First-principles data

## ilmenite-type ZnGeO3 (R-3), (0001)-plane biaxial strain: +1.2%
PET-OMat-S (machine-learned potential) results
energy relative to the unstrained cell: 3.709 meV/atom
mean in-plane stress, positive in tension: 4.665 GPa

## h-BN (P63/mmc), +2.4% biaxial strain in the (0001) plane, other dimensions held
LDA results
energy relative to the unstrained cell: 32.03 meV/atom
mean in-plane stress, positive in tension: 24.86 GPa

## TeS2 (R-3m), (0001)-plane biaxial strain: -1%
PET-OMAD-S+D3(BJ) (machine-learned potential) results
remark: doubtful: it relaxed to a cell whose proportions differ from the given one's by over 8%
energy relative to the unstrained cell: 1.233 meV/atom
mean in-plane stress, positive in tension: -0.893 GPa

## ordered Si0.5Ge0.25Sn0.25 (R3m), (0001)-plane biaxial strain: +2.4%
r2SCAN results
energy relative to the unstrained cell: 13.39 meV/atom
mean in-plane stress, positive in tension: 3.613 GPa

## AgHg2GaS4 (I-42m), (001)-plane biaxial strain: +2%
r2SCAN+SOC results
energy relative to the unstrained cell: 2.801 meV/atom
mean in-plane stress, positive in tension: 0.943 GPa

## TeO2 (Fdd2), +1% uniaxial deformation along [010]
PBEsol results
remark: doubtful: it relaxed to a cell whose proportions differ from the given one's by over 8%
energy relative to the unstrained cell: 0.461 meV/atom
uniaxial stress, positive in tension: 1.001 GPa

## Cr3Ge (Pm-3n), -3% biaxial strain in the (001) plane
r2SCAN results
remark: doubtful
energy relative to the unstrained cell: 38.60 meV/atom

## SnSi7 (I-42m), -2% biaxial strain in the (001) plane
rev-vdW-DF2 results
energy relative to the unstrained cell: 8.391 meV/atom
mean in-plane stress, positive in tension: -3.109 GPa

## ordered Cd0.625Hg0.375S (P3m1), -3% (0001) biaxial strain, out-of-plane dimension fixed
Stillinger-Weber (force field) results
energy relative to the unstrained cell: 22.35 meV/atom
mean in-plane stress, positive in tension: -5.068 GPa

## BeCd3S4 (P-43m), +1% (001) biaxial strain, out-of-plane dimension fixed
r2SCAN results
energy relative to the unstrained cell: 1.989 meV/atom
mean in-plane stress, positive in tension: 1.405 GPa

## Au, -1.5% uniaxial deformation along [001]
PET-MAD-S 1.6 (machine-learned potential) results
energy relative to the unstrained cell: 0.558 meV/atom
uniaxial stress, positive in tension: -0.633 GPa

## trigonal Se (P3121), -3% biaxial strain in the (0001) plane, other dimensions held
LDA results
remark: doubtful: it relaxed to a cell whose proportions differ from the given one's by over 8%
energy relative to the unstrained cell: 11.97 meV/atom
mean in-plane stress, positive in tension: -2.682 GPa